Calculated properties

According to r2SCAN meta-GGA, ScTiB3 (Cmcm, orthorhombic) has a partial DOS of Sc 3d states at EF per eV and Sc atom of 0.55, a partial DOS of Ti 3d states at EF per eV and Ti atom of 0.84 and a partial DOS of B 2p states at EF per eV and B atom of 0.090.
According to r²SCAN+U+rVV10, KCr2F12 (P-1, triclinic) has a partial DOS of Cr 3d states at EF per eV and Cr atom of 1.90 and a partial DOS of F 2p states at EF per eV and F atom of 0.27.
At the r2SCAN meta-GGA level, LaFe2Al8 (Pbam, orthorhombic) shows a partial DOS of La 5d states at EF per eV and La atom of 0.25, a partial DOS of La 4f states at EF per eV and La atom of 0.12, a partial DOS of Fe 3d states at EF per eV and Fe atom of 0.53 and a partial DOS of Al 3p states at EF per eV and Al atom of 0.12.
At the r2SCAN meta-GGA level, NiIr5Ga4 (P4/mmm, tetragonal) shows a partial DOS of Ni 3d states at EF per eV and Ni atom of 1.02, a partial DOS of Ir 5d states at EF per eV and Ir atom of 0.35, a partial DOS of Ga 4s states at EF per eV and Ga atom of 0.029 and a partial DOS of Ga 4p states at EF per eV and Ga atom of 0.053.
According to r2SCAN meta-GGA, Sc6InAl (P4/mmm) has a partial DOS of Sc 3d states at EF per eV and Sc atom of 0.74, a partial DOS of In 5s states at EF per eV and In atom of 0.003, a partial DOS of In 5p states at EF per eV and In atom of 0.15 and a partial DOS of Al 3p states at EF per eV and Al atom of 0.18.
According to r2SCAN meta-GGA, BaAu2As2 (C2/m, monoclinic) has a partial DOS of Ba 5d states at EF per eV and Ba atom of 0.12, a partial DOS of Au 5d states at EF per eV and Au atom of 0.050, a partial DOS of As 4s states at EF per eV and As atom of 0.029 and a partial DOS of As 4p states at EF per eV and As atom of 0.23.
At the r2SCAN meta-GGA level, BaScOsO6 (P312, trigonal) shows a partial DOS of Ba 5d states at EF per eV and Ba atom of 0.059, a partial DOS of Sc 3d states at EF per eV and Sc atom of 0.11, a partial DOS of Os 5d states at EF per eV and Os atom of 1.37 and a partial DOS of O 2p states at EF per eV and O atom of 0.23.
According to r2SCAN meta-GGA, Pd8GaGe2 (C2/m, monoclinic) has a partial DOS of Pd 4d states at EF per eV and Pd atom of 0.28, a partial DOS of Ga 4s states at EF per eV and Ga atom of 0.066, a partial DOS of Ga 4p states at EF per eV and Ga atom of 0.44, a partial DOS of Ge 4s states at EF per eV and Ge atom of 0.10 and a partial DOS of Ge 4p states at EF per eV and Ge atom of 0.41.
According to r²SCAN+rVV10, PdPtBi6 (C2/m, monoclinic) has a partial DOS of Pd 4d states at EF per eV and Pd atom of 0.34, a partial DOS of Pt 5d states at EF per eV and Pt atom of 0.36, a partial DOS of Bi 6s states at EF per eV and Bi atom of 0.082 and a partial DOS of Bi 6p states at EF per eV and Bi atom of 0.45.
According to r2SCAN meta-GGA, NbV6Mo12 (P-1) has a partial DOS of Nb 4d states at EF per eV and Nb atom of 0.38, a partial DOS of V 3d states at EF per eV and V atom of 0.64 and a partial DOS of Mo 4d states at EF per eV and Mo atom of 0.34.
According to r2SCAN meta-GGA, VMnFeIr (F-43m, cubic) has a partial DOS of V 3d states at EF per eV and V atom of 0.46, a partial DOS of Mn 3d states at EF per eV and Mn atom of 0.18, a partial DOS of Fe 3d states at EF per eV and Fe atom of 0.40 and a partial DOS of Ir 5d states at EF per eV and Ir atom of 0.18.
According to r2SCAN meta-GGA, Ca2RuZn3 (R-3m) has a partial DOS of Ca 3d states at EF per eV and Ca atom of 0.44, a partial DOS of Ru 4d states at EF per eV and Ru atom of 0.56 and a partial DOS of Zn 3d states at EF per eV and Zn atom of 0.008.
According to r2SCAN meta-GGA, Ba2RhZn (P2_1/m, monoclinic) has a partial DOS of Ba 5d states at EF per eV and Ba atom of 0.54, a partial DOS of Rh 4d states at EF per eV and Rh atom of 0.24 and a partial DOS of Zn 3d states at EF per eV and Zn atom of 0.007.
According to r2SCAN meta-GGA, AgZn3Ga4 (C2/m, monoclinic) has a partial DOS of Ag 4d states at EF per eV and Ag atom of 0.042, a partial DOS of Zn 3d states at EF per eV and Zn atom of 0.009, a partial DOS of Ga 4s states at EF per eV and Ga atom of 0.11 and a partial DOS of Ga 4p states at EF per eV and Ga atom of 0.28.
According to r²SCAN+rVV10, La6PtS5 (C2/m, monoclinic) has a partial DOS of La 5d states at EF per eV and La atom of 0.61, a partial DOS of La 4f states at EF per eV and La atom of 0.083, a partial DOS of Pt 5d states at EF per eV and Pt atom of 0.055 and a partial DOS of S 3p states at EF per eV and S atom of 0.046.
At the r2SCAN meta-GGA level, RhAu3Zn4 (P4/mmm, tetragonal) shows a partial DOS of Rh 4d states at EF per eV and Rh atom of 0.40, a partial DOS of Au 5d states at EF per eV and Au atom of 0.053 and a partial DOS of Zn 3d states at EF per eV and Zn atom of 0.007.
According to r2SCAN meta-GGA, Nd6Mg23C (Fm-3m, cubic) has a partial DOS of Nd 5d states at EF per eV and Nd atom of 1.62 and a partial DOS of C 2p states at EF per eV and C atom of 0.15.
According to r2SCAN meta-GGA, Eu2TlIn3 (P3m1) has a partial DOS of Eu 5d states at EF per eV and Eu atom of 0.16, a partial DOS of Eu 4f states at EF per eV and Eu atom of 0.13, a partial DOS of Tl 6s states at EF per eV and Tl atom of 0.014, a partial DOS of Tl 6p states at EF per eV and Tl atom of 0.072, a partial DOS of In 5s states at EF per eV and In atom of 0.014 and a partial DOS of In 5p states at EF per eV and In atom of 0.075.
According to r2SCAN meta-GGA, Ti4Ru5Zn (P4/mmm, tetragonal) has a partial DOS of Ti 3d states at EF per eV and Ti atom of 0.35, a partial DOS of Ru 4d states at EF per eV and Ru atom of 0.34 and a partial DOS of Zn 3d states at EF per eV and Zn atom of 0.033.
At the r2SCAN meta-GGA level, Ca4Ag2ZnIn (R-3m, rhombohedral) shows a partial DOS of Ca 3d states at EF per eV and Ca atom of 0.48, a partial DOS of Ag 4d states at EF per eV and Ag atom of 0.037, a partial DOS of Zn 3d states at EF per eV and Zn atom of 0.003, a partial DOS of In 5s states at EF per eV and In atom of 0.028 and a partial DOS of In 5p states at EF per eV and In atom of 0.46.
At the r2SCAN meta-GGA level, Ca6Al2Sb (Immm, orthorhombic) shows a partial DOS of Ca 3d states at EF per eV and Ca atom of 0.51, a partial DOS of Al 3p states at EF per eV and Al atom of 0.68, a partial DOS of Sb 5s states at EF per eV and Sb atom of 0.013 and a partial DOS of Sb 5p states at EF per eV and Sb atom of 0.11.
According to r2SCAN meta-GGA, TiIr3Ga2 (P4/mmm) has a partial DOS of Ti 3d states at EF per eV and Ti atom of 0.77, a partial DOS of Ir 5d states at EF per eV and Ir atom of 0.23, a partial DOS of Ga 4s states at EF per eV and Ga atom of 0.017 and a partial DOS of Ga 4p states at EF per eV and Ga atom of 0.076.
According to r2SCAN meta-GGA, ScCu2Zn5 (Immm, orthorhombic) has a partial DOS of Sc 3d states at EF per eV and Sc atom of 0.90, a partial DOS of Cu 3d states at EF per eV and Cu atom of 0.075 and a partial DOS of Zn 3d states at EF per eV and Zn atom of 0.007.
At the r2SCAN meta-GGA level, YRhZn (P-62m, hexagonal) shows a partial DOS of Y 4d states at EF per eV and Y atom of 0.58, a partial DOS of Rh 4d states at EF per eV and Rh atom of 0.30 and a partial DOS of Zn 3d states at EF per eV and Zn atom of 0.008.